DFT results

optB88-vdW predicts that CaPdZnGa2 (space group I-4m2) (remark: doubtful: it includes the strain energy of another functional's geometry) has a formation energy of -0.5 eV/atom.
HSE06 predicts that the Ti-W-Al compound Ti2WAl3 (space group Cmmm) (remark: without LO-TO splitting) has a top zone-centre optical mode of 346 cm^-1.
LC-ωPBE+SOC predicts that TiHfN2S (space group I4mm) (+1% biaxial strain in the (001) plane) has a theoretical band-gap energy of 6.4 eV.
WC gives Na3H2At (space group I4/mmm) (+2% biaxial strain in the (001) plane, other dimensions held) a theoretical band-gap energy of 3.1 eV.